At the PET-OMAD-S (machine-learned potential) level, Mg2Hg3S4Se in #160 shows a shear modulus (Hill average) of 14.77 GPa, a Young's modulus (Hill average) of 40.68 GPa, an elastic constant C11 of 81.51 GPa, an elastic constant C12 of 46.84 GPa, an elastic constant C13 of 39.51 GPa and an elastic constant C33 of 82.76 GPa.
According to MACE-MPA-0 (machine-learned potential), TaHfV2N4 in #25 has a shear modulus (Hill average) of 114.0 GPa, a Young's modulus (Hill average) of 303.7 GPa, a Poisson's ratio (Hill average) of 0.332, a longitudinal speed of sound in a polycrystal of 6.566 km/s, a transverse speed of sound in a polycrystal of 3.296 km/s and an elastic Debye temperature of 507.0 K.